Simulation summary

formula, system, method, remark, segregation energy relative to the film center (negative = favorable) [eV per Al]
freestanding (101)-oriented tetragonal HfO₂ (P42/nmc) thin film with a thickness of 6 cation layers, "indexed on a 3.6 × 3.6 × 5.2 Å cell, bare, doped with 1 Al for Hf and 1 interstitial H per 45 Å² cell, dopants in the second cation layer", one-shot HSE06 on r²SCAN+rVV10 orbitals and geometries, the same calculation in r2SCAN+rVV10 missed its lab check; the doped film is only metastable; the doped film is only metastable with the dopants in the middle, -0.432
polar o-phase (Pca21) ZrO₂ (100) film with 6 layers of metal ions and vacuum on both sides, "polar axis c, 1×2 cell, bare, doped with 1 Al for Zr and 1 interstitial H per 51 Å² cell, dopants in the second cation layer", PBEsol on r²SCAN+rVV10 geometries, the same calculation in r2SCAN+rVV10 missed its lab check; the doped film is only metastable; the doped film is only metastable with the dopants in the middle, -0.336